[DFT-PBEsol] Cd₅ZnSeS₃Te₂ (Cm): orientationally averaged effective hole mass (harmonic average) = 0.208 m_e, Voigt–Reuss–Hill shear modulus = 16.88 GPa, Young's modulus (Voigt–Reuss–Hill average) = 45.79 GPa, highest phonon frequency at q = 0 for the cell used in the calculation = 293.1 cm-1, enthalpy of mixing ΔH_mix from the Cm end members Cd₅ZnSe₄Te₂ and Cd₅ZnS₄Te₂ = -0.908 meV per atom, Poisson's ratio from the Hill-averaged bulk and shear moduli = 0.356
[DFT-PBEsol] BaZnAsH (P3m1) (remark: doubtful: two programs disagree under PBEsol): orientationally averaged effective hole mass (harmonic average) = 1.084 m_e
[PBEsol+D3] NaAlSe₂ (R-3m): orientationally averaged effective hole mass (harmonic average) = 0.535 m_e, Voigt–Reuss–Hill shear modulus = 37.47 GPa, Young's modulus (Voigt–Reuss–Hill average) = 91.32 GPa, elastic modulus C11 = 120.4 GPa, elastic modulus C12 = 31.09 GPa
[DFT-r2SCAN] MgBeSi₂As₄ (I-4): orientationally averaged effective hole mass (harmonic average) = 0.271 m_e
[r²SCAN+D3(BJ)] CuNCO (Cmcm): orientationally averaged effective hole mass (harmonic average) = 1.129 m_e
[AM05] MgCdSnSeS₂ (Cm): orientationally averaged effective hole mass (harmonic average) = 0.486 m_e
[DFT-PBEsol] Ge₂AlTaO₆ (Pmm2) (remark: doubtful): orientationally averaged effective hole mass (harmonic average) = 0.691 m_e
[DFT-PBEsol] CsKNb₂O₆ (R3m) (remark: doubtful): orientationally averaged effective hole mass (harmonic average) = 1.837 m_e
[r²SCAN+D3(BJ)] Na2N2C2SO (Pm) (remark: doubtful): orientationally averaged effective hole mass (harmonic average) = 2.176 m_e
[DFT-r2SCAN] Ag₃HfF₇ (Cm) (remark: doubtful): orientationally averaged effective hole mass (harmonic average) = 7.803 m_e
[DFT-r2SCAN] Ca₃Cd₂Se₄Te (Cm) (remark: doubtful): orientationally averaged effective hole mass (harmonic average) = 1.610 m_e
[DFT (LDA)] K₄SSe (R-3m) (remark: doubtful): orientationally averaged effective hole mass (harmonic average) = 2.977 m_e
[optB88-vdW] KAgPbF₆ (P312) (remark: doubtful): orientationally averaged effective hole mass (harmonic average) = 7.001 m_e
[DFT-PBEsol] Cs3KAu2As2 (Pm): orientationally averaged effective hole mass (harmonic average) = 1.464 m_e, Voigt–Reuss–Hill shear modulus = 7.11 GPa, Young's modulus (Voigt–Reuss–Hill average) = 18.91 GPa, highest phonon frequency at q = 0 for the cell used in the calculation = 209.1 cm-1, Poisson's ratio from the Hill-averaged bulk and shear moduli = 0.330, longitudinal sound velocity vl (polycrystalline) = 2.153 km s⁻¹
[DFT-PBEsol] Fr₂CsI₃Cl₆ (C2/m) (remark: doubtful): orientationally averaged effective hole mass (harmonic average) = 1.361 m_e
[DFT-PBEsol] MgAl₂B₂O₇ (R32) (remark: doubtful): orientationally averaged effective hole mass (harmonic average) = 3.780 m_e
[mBEEF] Lu2CN2O2 (P63/mmc): orientationally averaged effective hole mass (harmonic average) = 2.657 m_e
[DFT-r2SCAN] Au2In2TeSe3 (C2) (remark: doubtful): orientationally averaged effective hole mass (harmonic average) = 0.799 m_e
[DFT (LDA)] MgZn₄Te₂Se₃ (P1): orientationally averaged effective hole mass (harmonic average) = 0.247 m_e
[SCAN+rVV10] CdSn₂ZnO₄ (Pm): orientationally averaged effective hole mass (harmonic average) = 0.599 m_e
[DFT-r2SCAN] MgMn₃SeSTe₂ (Pm) (remark: not the ground state): orientationally averaged effective hole mass (harmonic average) = 0.319 m_e, largest local magnetic moment (spin contribution) = 4.508 μB
[N12] CsRb₂I₃ (P-3m1): orientationally averaged effective hole mass (harmonic average) = 1.278 m_e, Voigt–Reuss–Hill shear modulus = 4.58 GPa, Young's modulus (Voigt–Reuss–Hill average) = 11.65 GPa, elastic modulus C11 = 14.23 GPa, elastic modulus C12 = 4.68 GPa
[TASK] SrAl₂C₂ (P-3m1): orientationally averaged effective hole mass (harmonic average) = 0.474 m_e
[DFT-r2SCAN] LiBaAs (P6₃/mmc): orientationally averaged effective hole mass (harmonic average) = 0.312 m_e
[DFT-PBEsol] Ag₆TaNbS₈ (P-4m2): orientationally averaged effective hole mass (harmonic average) = 0.711 m_e, Voigt–Reuss–Hill shear modulus = 14.35 GPa, Young's modulus (Voigt–Reuss–Hill average) = 37.04 GPa, elastic modulus C11 = 47.52 GPa, elastic modulus C12 = 29.06 GPa, elastic modulus C13 = 11.67 GPa
[DFT-PBEsol] BaTa2O6 (P-31m): orientationally averaged effective hole mass (harmonic average) = 1.057 m_e, Voigt–Reuss–Hill shear modulus = 38.18 GPa, Young's modulus (Voigt–Reuss–Hill average) = 101.1 GPa, elastic modulus C11 = 220.1 GPa, elastic modulus C12 = 118.5 GPa
[DFT-PBEsol] TiSi5C6 (R3): orientationally averaged effective hole mass (harmonic average) = 1.530 m_e, Voigt–Reuss–Hill shear modulus = 128.6 GPa, Young's modulus (Voigt–Reuss–Hill average) = 319.9 GPa, elastic modulus C11 = 404.4 GPa, elastic modulus C12 = 145.0 GPa
[DFT-PBEsol] Cu2MnZrSe4 (Fmm2) (remark: doubtful): orientationally averaged effective hole mass (harmonic average) = 0.895 m_e
[r²SCAN+D3(BJ)-ATM] K₂TlPO₄ (Imm2) (remark: doubtful): orientationally averaged effective hole mass (harmonic average) = 1.328 m_e
[N12] Mg₂HgZnTe₄ (Pmm2): orientationally averaged effective hole mass (harmonic average) = 0.264 m_e, Voigt–Reuss–Hill shear modulus = 15.20 GPa, Young's modulus (Voigt–Reuss–Hill average) = 40.29 GPa, Poisson's ratio from the Hill-averaged bulk and shear moduli = 0.325, longitudinal sound velocity vl (polycrystalline) = 3.326 km s⁻¹
[DFT-PBEsol] CsRbGeBr₄ (I4mm): orientationally averaged effective hole mass (harmonic average) = 0.140 m_e, Voigt–Reuss–Hill shear modulus = 7.84 GPa, Young's modulus (Voigt–Reuss–Hill average) = 20.56 GPa, elastic modulus C11 = 42.56 GPa, elastic modulus C12 = 5.68 GPa
[DFT-r2SCAN] ScNaF₄ (P4/mmm) (remark: doubtful): orientationally averaged effective hole mass (harmonic average) = 2.227 m_e